LiYPtSi [F-43m] by r²SCAN -> computed band gap 1.10 eV